DFT results

Calculations on Cs2HgSe2 (Pbam) with r2SCAN+rVV10 yield a formation energy per atom of -1.05 eV/atom.
With r2SCAN, we obtain for Ca2Cu2Al (Immm) a crystallographic density D_x of 3.70 g/cc, an energy relative to competing phases of 0 meV/atom, a crystal binding energy relative to isolated atoms of 3.34 eV/atom and a density of states at the Fermi energy of 0.41 per eV per atom.
With r2SCAN, we obtain for Sr4Zr4O11 (Pm) a G of 80 GPa and a Young's modulus (Y) of 202 GPa.
Calculations on SbO(AsO4) (P4/n) with r2SCAN+rVV10 yield a net magnetization of 0.00 μ_B/atom.
With r2SCAN, we obtain for Ru3Pt2 (R-3m) a volume of 14.2 Å^3/atom.
With r2SCAN, we obtain for a (001)-oriented surface of RbAlSi (P4/nmm) a γ_surf of 0.06 J m⁻².
With r2SCAN, we obtain for the (221) surface of ε-FeSi (P213) a γ_surf of 2.26 J m⁻².
With r2SCAN, we obtain for a (102)-oriented surface of Cu7S4 (P1) a γ_surf of 0.25 J m⁻².